DFT results

crystal; system; theory; remark; E_t − E_v (0/-1), Si [eV]; E_C − E_t (0/-1, Si) [eV]; thermodynamic transition level ε(0/-1) relative to the valence band maximum of amorphous SiO₂ [eV]; CTL (0/-1) depth below the a-SiO₂ CBM [eV]
interstitial O near the interface of SiO2 on Si(111); 5.6 Å into the amorphous SiO2 from interface 2, bonded to 2 Si at charge 0, bonded to 2 Si at charge -2; HSE06; "one site in one model; a metastable level; the defect moves or rebonds away from this site; this method missed its lab check"; 0.28; 0.85; 3.83; 3.64